DFT results

Na2YAcS4 in P2/m, No. 10
functional: r²SCAN+rVV10 shifted to the HSE06 gap
refractive index at 589 nm normal to the bc plane: 2.21
b-axis refractive index at 589 nm: 2.32
n_c(589 nm): 2.34

SrBSe3 in P21/c, No. 14
functional: r²SCAN+rVV10 shifted to the HSE06 gap
refractive index in the long-wavelength limit: 2.57
optical dielectric constant: 6.63
refractive index n (λ = 589 nm): 3.30
optical anisotropy Δn in the long-wavelength limit: 0.634
birefringence Δn at 589 nm: 1.878
photon energy at which the direct absorption coefficient reaches 1 μm⁻¹: 2.00 eV

Ca6Sn2O in P-3m1, No. 164
functional: r²SCAN
energy above the convex hull: 62 meV per atom
atomisation energy per atom: 3.63 eV per atom
crystal density: 3.46 g cm⁻³
E_form (SOC): -1.198 eV per atom

Sc4CuAu2Zn in R-3m, No. 166
functional: r²SCAN
imaginary part of the interband dielectric function at 3 eV: 8.7
imaginary part of the interband dielectric function at 5 eV: 7.8

Y3PdAu2In3 in P-62m, No. 189
functional: r²SCAN
real permittivity ε′ at 633 nm: 0.67
imaginary part of the dielectric function at 633 nm: 17

GdBiO3 in R-3
functional: r²SCAN
shear modulus μ: 36.4 GPa
Young's modulus (Y): 93.9 GPa
Poisson ratio (ν): 0.29
crystal density: 8.66 g cm⁻³
K: 65.9 GPa
universal elastic anisotropy (A_U): 1.2

Ce2TeF4 in R-3m
functional: r²SCAN+U shifted to the HSE06 gap
refractive index perpendicular to the c axis at 589 nm: 2.19
n_c(589 nm): 2.24

ordered MgSe0.75S0.25 in Pmn21, No. 31
functional: r²SCAN+rVV10 shifted to the HSE06 gap
photon energy at which the direct absorption coefficient reaches 1 μm⁻¹: 3.93 eV
computed blueshift of the absorption onset from the bandgap: 0.06 eV
photon energy at which the direct absorption coefficient reaches 10 μm⁻¹: 5.03 eV
direct optical absorption coefficient α at λ = 589 nm: 0.00 per μm
photovoltaic efficiency limit of a 0.5 μm film from direct optical transitions: 0.1 %

monoclinic CoGe in C2/m, No. 12
functional: r²SCAN
stiffness coefficient c44: 110 GPa
stiffness coefficient c55: 79.1 GPa
stiffness coefficient c66: 113 GPa
stiffness coefficient c15: -25.4 GPa
stiffness coefficient c25: 0.4 GPa
stiffness coefficient c35: -30.8 GPa

La8Sb3Te4Se in R-3m, No. 166
functional: r²SCAN+rVV10
N(E_F): 0.46 per eV per atom

Zr2O in Pnnm, No. 58
functional: r²SCAN
imaginary part of the interband dielectric function at 3 eV: 13
imaginary part of the interband dielectric function at 5 eV: 8.9

CaMg2Cu in Cmcm, No. 63
functional: r²SCAN
position of the reflectivity dip: 620 nm
dip reflectance: 63 %

Ca4Ag3 in R-3m
functional: r²SCAN
average QTAIM atomic volume of Ca: 17.3 Å3
average QTAIM atomic volume of Ag: 43.1 Å3

Y2AuZn in Pm, No. 6
functional: r²SCAN
V_zz at the Zn nucleus: 4.46 ×10²¹ V/m²
asymmetry parameter of the electric field gradient at Zn: 0.23
Zn NQCC (absolute value): 13.2 MHz
highest NQR transition frequency for Zn: 3.91 MHz

C10H6Br4Cl2CoN2 in P-4b2, No. 117
functional: HSE06
computed E_g^dir: 4.03 eV

TiIrPdZn in I-4m2
functional: r²SCAN
average Ti Bader charge: 1.57 e
average Ir Bader charge: -1.26 e
average Pd Bader charge: -0.65 e
average Zn Bader charge: 0.34 e